* CsH<sub>2</sub>PO<sub>3</sub> (cesium dihydrogen phosphite) (space group P2<sub>1</sub>/c): HSE06 calculated energy gap 7.90 eV